{"compound": "MgO (magnesia)", "system": "Nb dopant on a Mg site, charge state +3", "method": "r2SCAN", "remark": "such values missed their lab check, which had only other elements; the frozen core may make Mg's shifts 10 to 20% too large", "initial-state Mg 2p BE shift vs. the perfect crystal (avg. of 9 atoms, 3.1 Å from defect center) [eV]": 1.32}